Calculated properties

Crystal & System & Method & Remark & Result \\
\hline
clean NiSi(010) (Pnma setting, b the shortest axis) & N atom (bonded to 2 C and Hf; one of 2 alike) of intact adsorbed Hf(NMe2)4, θ = 0.44 nm⁻² & r²SCAN+rVV10 & the thin slab distorts; the surface is metastable, as it has a lower form; partly dissociated, with a bond stretched by over 18% & shortest N-C bond distance 1.45 angstrom; largest bond length d(N–C) 1.46 angstrom; interatomic distance between bonded N and Hf atoms 2.05 angstrom; height relative to the topmost heavy atom of the surface before adsorption 3.4 angstrom \\
hydroxylated wurtzite ZnO(0001) surface with 5.6 OH per nm² in bridge sites & N atom (in C6H16NSi; bonded to 2 C and Si) of reacted SiH3(NiPr2) (split into C6H16NSi (on O) and H (on Zn)), θ = 0.92 nm⁻² & r²SCAN+rVV10 & the slab has an unscreened polarization field; other products may be lower & shortest N-C bond distance 1.47 angstrom; largest bond length d(N–C) 1.48 angstrom; interatomic distance between bonded N and Si atoms 1.73 angstrom; height relative to the topmost heavy atom of the surface before adsorption 2.3 angstrom \\
W(110) with one threefold-site O atom per two top-layer W atoms (2×1 periodicity) & N atom (in C6H14N; bonded to 2 C, and to 2 W of the surface) of the adsorbed product of the step SiH3(NiPr2) → SiH3* + NiPr2*, θ = 0.88 nm⁻² & r²SCAN+rVV10 & the product may have lower forms & shortest N-C bond distance 1.50 angstrom; largest bond length d(N–C) 1.51 angstrom; shortest N–W bond length to the surface 2.22 angstrom; longest N–W bond length to the surface 2.30 angstrom; height relative to the topmost heavy atom of the surface before adsorption 0.8 angstrom \\
AlN(10-10) with one OH adsorbed at each top-layer Al site and one H at each top-layer N site & N atom (bonded to 2 C and Hf; one of 4 alike) of intact adsorbed Hf(NMe2)4, θ = 1.08 nm⁻² & r²SCAN+rVV10 & the surface is metastable, as it has a lower form; at best metastable, as a reacted form is lower & shortest N-C bond distance 1.44 angstrom; largest bond length d(N–C) 1.45 angstrom; interatomic distance between bonded N and Hf atoms 2.06 angstrom; height relative to the topmost heavy atom of the surface before adsorption 2.6 angstrom \\